Within HSE06, B3AsO6 (P212121) is found to have a calculated E_g^dir of 6.86 eV.
Within HSE06, monoclinic LaO4Ta (C2/c, No. 15) is found to have a calculated E_g^dir of 5.87 eV.
Within HSE06, Li2MgHf2N4 (Pm) is found to have a calculated E_g^dir of 3.19 eV and a calculated energy gap including spin-orbit interaction of 2.86 eV.
Within HSE06, monoclinic CeNa2O3 (C2/c, No. 15) is found to have a calculated E_g^dir of 4.36 eV and a calculated energy gap including spin-orbit interaction of 4.27 eV.
rhombohedral Ca4HfO6 (R-3c, No. 167) was studied in HSE06, where its calculated E_g^dir equals 5.47 eV.
Within HSE06, monoclinic InNaO3Sr (C2/m, No. 12) is found to have a calculated E_g^dir of 4.05 eV and a calculated energy gap including spin-orbit interaction of 3.92 eV.
tetragonal LaLi2O4Sc (I-42m, No. 121) was studied in HSE06, where its calculated E_g^dir equals 6.24 eV and its density ρ equals 4.46 g cm⁻³.
Tl2Sr3Mn4O12 (C2/m) was studied in HSE06, where its calculated E_g^dir equals 2.80 eV.
monoclinic AsBiO3 (P21/c, No. 14) was studied in HSE06, where its calculated E_g^dir equals 4.09 eV and its calculated energy gap including spin-orbit interaction equals 3.35 eV.
tetragonal Bi2SeSr4 (I-42d, No. 122) was studied in r²SCAN, where its calculated E_g^dir equals 1.15 eV.
tetragonal AgCu2Te4V (P-42m, No. 111) was studied in HSE06, where its calculated E_g^dir equals 1.31 eV and its calculated energy gap including spin-orbit interaction equals 1.06 eV.
Within HSE06, trigonal Cs2LiSe6Y3 (P321, No. 150) is found to have a calculated E_g^dir of 3.20 eV.
Within HSE06, Ge3Si (P3m1) is found to have a calculated E_g^dir of 0.69 eV and a calculated energy gap including spin-orbit interaction of 0.60 eV.
Within HSE06, hexagonal EuO19Ta7 (P-6c2, No. 188) is found to have a calculated E_g^dir of 2.75 eV.
Cs2Pd3Se4 (Fmmm) was studied in HSE06, where its calculated E_g^dir equals 2.13 eV and its calculated energy gap including spin-orbit interaction equals 1.83 eV.
antifluorite ORb2 was studied in HSE06, where its calculated E_g^dir equals 3.36 eV.